First-principles data

Compound	System	Functional	Remark	Result
bare (111)-oriented rhodium surface	C atom (bonded to H and 2 C, and to Rh of the surface; one of 6 alike) of intact adsorbed CoCp2, coverage = 1.01/nm2	PBEsol ΔSCF on r2SCAN+rVV10 geometries	its lab check passed, but had no case like this; partly dissociated, with a bond stretched by over 18%; includes a rearrangement of the slab	C 1s core-level binding energy (CLBE, Fermi-level reference, aligned to one measured peak) 284.31 eV
Langmuir–Hinshelwood step Ni(tmeda)Cl2* + AlI2* → Ni(tmeda)Cl* + AlClI2* on Al-terminated NiAl(100)	tmeda: tetramethylethylenediamine	harmonic transition-state theory on RPBE//rev-vdW-DF2	the barrier may be far too high, as the path may not begin at the reactant's lowest pose; only an estimate, as no saddle converged; further bonds break past the saddle	log10 of the backward rate constant in site⁻¹ s⁻¹ at 300 °C and unit coverages 3.7
silicon	zinc substitutional next to chromium in an interstitial position, charge -1, spin 5/2, about C3v symmetry, nucleus: Si with 4 Si at 2.36 to 2.41 Å and 1 Cr at 2.77 Å, 2.77 Å from the atom with the most spin, mean of 3 alike	HSE06	-	Voronoi spin population of the atom 0.052 electrons; local s-channel spin population (PAW-sphere projection) -0.001 electrons; p-projected spin magnetization within the atom's PAW sphere 0.004 electrons; d-orbital spin population in the atom's PAW sphere 0.005 electrons
gas-phase reaction Mo(N(CH3)2)4 + cyclo[NHSiH2NHSiH2] → Mo(NHSiH2NHSiH2N(CH3)2)(N(CH3)2)3	second reactant: a molecular model of a silazane ring of two Si; surface modeled: silicon nitride	ωB97M-V//ωB97X-D3(BJ)	-	quantum tunnelling correction factor at 100 °C from the Eckart model for the highest transition state 1; quantum tunnelling correction factor at 200 °C from the Eckart model for the highest transition state 1; quantum tunnelling correction factor at 300 °C from the Eckart model for the highest transition state 1; quantum tunnelling correction factor at 400 °C from the Eckart model for the highest transition state 1